Compound, Space group, Theory, Result
CsNbS2, P6_3/mmc, HSE, calculated band-gap energy 0.59 eV
SrTiCl6, P4_2/m, HSE, calculated Eg^dir 3.43 eV
MgPd2Ag, Fm-3m, r²SCAN, intrinsic resistivity at 300 K 3.5 μΩ cm
Cs4GeBr3Cl3, R3c, r²SCAN, cell volume per atom 41.1 Å3/atom